Computed values

amorphous HfO2 with 6.7 OH groups/nm², surface Hf atom (bonded to 6 O, and to P of the adsorbate; 3.3 Å below the adsorbate-free surface's top heavy atom) beside intact adsorbed PH3, surface concentration Γ = 0.84 nm⁻² / PBEsol ΔSCF on r2SCAN+rVV10 geometries (remark: its lab check passed, but had no case like this; one small patch, and a learned potential made the glass; its calibration, in a metal, may not carry over; less sure for a transition metal in a compound) / Hf 4f7/2 XPS peak position on a binding-energy scale zeroed at the adsorbate-free surface's vacuum level and calibrated with one measured line 20.40 eV